| Compound | Case | Theory | Remark | IR intensity per cell with the field normal to the surface [km/mol] |
|---|---|---|---|---|
| α-cristobalite SiO2(101) with 4.9 single silanols per nm² | band of the Si-O stretch of OH bonded to Si (mixed with the bend of OH bonded to Si; one mode per cell) at the reacting site after the step O-Hf(OMe)3* → O-HfH(OMe)2* + H2C=O (earlier: Hf(OMe)4 monomer binds at O-H and loses OMe as MeOH), 1.6 nm² cell | DFT-PBEsol | not checked against measurements; another conformer than in r2SCAN+rVV10; the product may have lower forms | 7.9 |